{"compound": "a shorted capacitor of polar (Pca21) Hf0.5Zr0.5O2 (001) between TiN(110) electrodes", "system": "8 cation planes thick, ordered alloy, rock-salt TiN strained to fit the film, abrupt single-domain model, polarization counted from cubic fluorite", "method": "RPBE on r2SCAN+rVV10 geometries", "remark": "the same calculation in HSE06 missed its lab check", "Schottky barrier for electrons ΦBn (P toward the contact) [eV]": 0.53}
{"compound": "amorphous 3:2:1 indium-gallium-zinc oxide", "system": "Ga atom (neighbours O at 1.82, 1.83, 1.84 and 1.93 Å; nearest metal In at 3.10 Å; 2.08 Å from the defect) at an O vacancy (charge +2; the missing O was bonded to 1 In, 1 Ga and 1 Zn; nearest metals Ga at 2.1 Å, Zn at 2.1 Å, In at 2.2 Å, Ga at 3.1 Å and Ga at 3.3 Å)", "method": "DFT-r2SCAN", "remark": "not checked against measurements; a learned potential made the glass; without the cell's charged background, about 0.2 eV higher per unit of positive charge; with the core hole its sign may differ", "Ga 1s XPS binding energy shift (initial-state approximation) referenced to the mean of all Ga sites in the defect-free film [eV]": 0.58, "initial-state contribution to the Ga 1s binding energy shift, referenced to the same atom with no defect present [eV]": 0.73}